First-principles data

Calculations on NbSi4C3Ge2 (P3m1) (12 GPa) with SevenNet-l3i5 (machine-learned potential) yield a cell volume per atom of 13 A^3/atom.